First-principles data

a (100)-oriented Cs2SbOF5 surface (space group I4mm) (12.6 Å thick) was studied in DFT (PBEsol), where its electron affinity equals 3.02 eV.